{"compound": "triclinic C32H26P2O4", "space_group": "#2", "method": "rVV10", "theoretical smallest direct gap [eV]": 1.185}
{"compound": "rhombohedral ScCuO2", "system": "+3% equibiaxial strain in (0001)", "method": "TPSS", "mean electron mass [m_e]": 0.74}
{"compound": "rhombohedral sodium bismuth disulfide", "space_group": "#160", "system": "R3m-ordered, unlike-pair fraction 40%", "method": "HSE06", "volume [Å³/atom]": 24.4}
{"compound": "monoclinic C5H5I3GaN", "space_group": "#14", "system": "lattice parameters set to C5H5Br3GaN values", "method": "r2SCAN+D3(BJ)", "shear modulus (Hill average) [GPa]": 7.06, "Young's modulus (Hill average) [GPa]": 19.19, "Poisson's ratio (Hill average)": 0.360}
{"compound": "orthorhombic Eu3RhB4", "space_group": "#71", "method": "PBE+U", "largest spin moment on one atom [μB]": 6.780}
{"compound": "Zr4SiN5", "space_group": "R-3m", "system": "at 6 GPa", "method": "r²SCAN", "density of states within about 0.2 eV of the Fermi level [states/eV per atom]": 0.327}
{"compound": "D022 trinickel aluminide", "method": "optB86b-vdW", "mean Fermi velocity [10⁵ m/s]": 1.818}
{"compound": "LiLa2FeO6", "space_group": "R-3", "system": "+0.75% uniaxial strain along [0001]", "method": "HISS", "remark": "not the ground state", "theoretical band gap [eV]": 3.03}
{"compound": "monoclinic BaSrAs2O6", "space_group": "#8", "method": "r²SCAN", "volume [Å³/atom]": 15.0}
{"compound": "rhombohedral CdZn2S2Se", "space_group": "#160", "method": "Stillinger-Weber (force field)", "elastic constant C44 [GPa]": 29.99, "Poisson's ratio (Hill average)": 0.312, "longitudinal speed of sound in a polycrystal [km/s]": 5.046, "transverse speed of sound in a polycrystal [km/s]": 2.635, "elastic Debye temperature [K]": 312.1}
{"compound": "CdIn4Sb4Se", "space_group": "R3m", "method": "PET-MAD-S 1.6 (machine-learned potential)", "energy of formation [eV/atom]": -0.32}
{"compound": "monoclinic Fe2Co3Ga", "space_group": "#12", "method": "LDA", "remark": "doubtful: it includes the strain energy of another functional's geometry", "energy of formation [eV/atom]": -0.07}
{"compound": "double perovskite LiLa2TaO6", "system": "shear strain of +3.6% between the [100] and [010] directions", "method": "TM", "energy relative to the unstrained cell [meV/atom]": 2.855, "shear stress [GPa]": 1.937}
{"compound": "cubic Ba4Al6O12Te", "space_group": "#217", "method": "GGA-PBEsol", "bulk modulus [GPa]": 86}
{"compound": "trigonal disodium hexafluoroiridate", "space_group": "#162", "system": "+1% equibiaxial strain in (0001)", "method": "MACE-MPA-0 (machine-learned potential)", "energy relative to the unstrained cell [meV/atom]": 0.558, "mean in-plane stress, positive in tension [GPa]": 0.618}
{"compound": "monoclinic Zr8Co6PdPt", "space_group": "#10", "method": "GGA-PBEsol", "remark": "doubtful", "longitudinal speed of sound in a polycrystal [km/s]": 4.630, "transverse speed of sound in a polycrystal [km/s]": 1.882, "elastic Debye temperature [K]": 250.7}
{"compound": "hexagonal Pd2Pb", "space_group": "#194", "system": "-2% equibiaxial strain in (0001)", "method": "SevenNet-l3i5 (machine-learned potential)", "volume [Å³/atom]": 18.1}
{"compound": "rhombohedral Zn7S2Se2Te3", "space_group": "#160", "method": "GGA-PBEsol", "mean electron mass [m_e]": 0.09}
{"compound": "tetragonal HfTiZr4Si4", "space_group": "#83", "method": "HISS", "volume [Å³/atom]": 17.9}
{"compound": "C22H18N4O6S2", "space_group": "P21/c", "system": "+1% uniaxial strain along [100]", "method": "r2SCAN+D3(BJ)", "remark": "doubtful", "mean electron mass [m_e]": 5.26}
{"compound": "CaCdMn8As4", "space_group": "P2/m", "method": "r²SCAN", "remark": "doubtful: the cells may be in different spin or electronic states, so their differences needn't come from the stated change", "density of states within about 0.4 eV of the Fermi level [states/eV per atom]": 0.414, "spin polarisation near the Fermi level [%]": -33.92, "largest spin moment on one atom [μB]": 4.045}
{"compound": "monoclinic Sc2Fe2CoAl", "space_group": "#12", "system": "-2% equibiaxial strain in (100)", "method": "SevenNet-l3i5 (machine-learned potential)", "volume [Å³/atom]": 14.4}
{"compound": "monoclinic Au2HgSiSSe3", "space_group": "#8", "method": "HSE06", "theoretical band gap [eV]": 1.56}
{"compound": "TiVGe2", "space_group": "Pmm2", "method": "r²SCAN", "volume [Å³/atom]": 15.1}